Calculated properties

When an O atom (neighbours Ga at 2.07 Å (which has 5 O), In at 2.16 Å (6 O), In at 2.16 Å (6 O), In at 2.19 Å (4 O); 2.85 Å from the defect) at an O vacancy (charge +1; the missing O was bonded to 1 In and 2 Zn; nearest metals Zn at 1.7 Å, In at 1.9 Å, Zn at 2.3 Å, In at 3.3 Å and Zn at 3.3 Å) in amorphous InGaZnO4 (cooled at 270 K/ps) is calculated with DFT-r2SCAN (remark: not checked against measurements; a learned potential made the glass; it may ionize in a larger cell; this form is never the stable one in HSE06), the isotropic ¹⁷O hyperfine coupling is -58.9 MHz, the principal ¹⁷O hyperfine value (smallest in size) is -50.5 MHz, the principal ¹⁷O hyperfine value (middle in size) is -50.7 MHz and the principal ¹⁷O hyperfine value (largest in size) is -75.6 MHz.